Simulation summary

| Formula | Space group | Functional | Remark | Bulk modulus divided by modulus of rigidity | Longitudinal sound velocity v_L [km/s] | Transverse speed of sound [km/s] | Mean sound speed [km/s] | Θ_D [K] | Minimum lattice thermal conductivity [W m⁻¹ K⁻¹] |
|---|---|---|---|---|---|---|---|---|---|
| C₁₀H₁₄N₂O₄S | P-1, no. 2 | r²SCAN+rVV10 | - | 2.41 | 3.31 | 1.71 | 1.92 | 269 | 0.83 |
| NiPtTeO₆ | P4₂nm, no. 102 | r²SCAN+U | - | 2.62 | 6.28 | 3.16 | 3.54 | 476 | 1.4 |
| MgAgZn₂ | Pmmn, no. 59 | r2SCAN | metallic, and in good metals electrons carry most of the heat | 2.46 | 4.21 | 2.16 | 2.42 | 286 | 0.75 |
| SbS₂ | C2/m, no. 12 | r²SCAN+rVV10 | - | 1.92 | 3.54 | 1.96 | 2.19 | 226 | 0.50 |